When (Mg, Si)-codoped w-AlN with Mg on 16.7% and Si on 16.7% of cation sites (film orientation (0001), -3% biaxial strain, Al₃₂Mg₈Si₈N₄₈ simulation cell, one quasi-random structure) is calculated with r2SCAN+rVV10, the mean wurtzite u value is 0.3736.